DFT results

Within HSE06, the (100) surface of Ag1 O8 V3 (space group No. 11) (O termination above O and VO, from the bulk band edges) is found to have an ionisation energy of 7.8 eV. Within HSE06, the (021) surface of mullite-type Bi2Al4O9 (O termination above AlO, from the bulk band edges) is found to have an ionisation energy of 7.0 eV. The (20-1) surface of Bi6 O16 S2 Zn1 (space group No. 5) (Bi termination above Bi and O, from the bulk band edges) was studied in HSE06, where its ionisation energy equals 5.0 eV. Within r2SCAN, the (100) surface of Cu1 O10 P2 Ti2 (space group No. 14) (half a plane of Cu termination above O, from the bulk band edges) is found to have an ionisation energy of 7.3 eV. Within HSE06, the (110) surface of Ba1 O12 Sr3 Ti4 (space group No. 107) (half a plane of O termination above Sr2Ti2O2, from the bulk band edges) is found to have an ionisation energy of 7.1 eV. The (210) surface of Ge1 O6 Ti1 V1 (space group No. 102) (3 O termination above TiGeV, from the bulk band edges) was studied in r2SCAN+U, where its ionisation energy equals 7.0 eV. Within r2SCAN+rVV10, the (10-4) surface of Ge1 K1 S4 Y1 (space group No. 4) (K (out of K2Y2) termination above S, half a plane of K2Y2, Ge, 3 S, S, 3 S, Ge, KY2 (out of K2Y2) and Ge, from the bulk band edges) is found to have an ionisation energy of 4.2 eV. Within HSE06, the (001) surface of S4 Se1 Zn5 (space group No. 119) (half a plane of Zn termination above S, Zn and Se, from the bulk band edges) is found to have an ionisation energy of 6.1 eV. Within r2SCAN, the (010) surface of Al1 O4 Ru1 (space group No. 14) (2 O termination above AlRu, from the bulk band edges) is found to have an ionisation energy of 7.3 eV. The (001) surface of orthorhombic FeSi2 (2 Si termination above 2 Fe, from the bulk band edges) was studied in r2SCAN, where its ionisation energy equals 4.9 eV. When FeSi2 (β, Cmce) is measured, the ionisation energy is 4.71 eV (n-type film, epitaxial on Si(111), photoelectron threshold). The (010) surface of In1 O6 V2 (space group No. 2) (O termination above V, from the bulk band edges) was studied in r2SCAN+U, where its ionisation energy equals 5.6 eV. The (100) surface of iridarsenite (IrAs2) (As termination above Ir, from the bulk band edges) was studied in HSE06, where its ionisation energy equals 5.5 eV. Within HSE06, the (20-1) surface of Bi3 In5 S12 (space group No. 12) (half a plane of In termination above 2 S, from the bulk band edges) is found to have an ionisation energy of 7.1 eV. Within HSE06, the (01-11) surface of Cs2 F6 Hf1 (space group No. 164) (2 F termination above F, from the bulk band edges) is found to have an ionisation energy of 10.2 eV. The (010) surface of Bi1 Mg1 O3 (space group No. 14) (O termination above 2 O, from the bulk band edges) was studied in HSE06, where its ionisation energy equals 6.3 eV. The (01-15) surface of palmierite-type Sr3(PO4)2 (O termination above 2 O, from the bulk band edges) was studied in r2SCAN, where its ionisation energy equals 7.0 eV.